{"formula": "S5Sn2Tl2", "sg": "C2/c", "xc": "r²SCAN+rVV10", "E_form [eV/atom]": -0.5}
{"formula": "Zn16O15N", "sg": "Cm", "xc": "B3LYP", "average volume per atom [Å³ per atom]": 12}